Computed values

## alpha-Al2O3 (R-3c), C on O's site next to interstitial Cu, charge 0, spin 1/2, about C1 symmetry, nucleus: O with 4 Al at 1.88 to 2.14 Å and 1 Cu at 2.10 Å, 2.1 Å from the atom with the most spin
HSE results
isotropic ¹⁷O hyperfine coupling a: -16.0 MHz
axial ¹⁷O hyperfine coupling b (A∥ = a + 2b): -5.55 MHz
quadrupole coupling eQVzz/h of ¹⁷O: 2.60 MHz
field-gradient asymmetry η: 0.42
net spin on the atom (in its Voronoi cell): 0.028 electrons
net s spin on the atom (in its PAW sphere): 0.002 electrons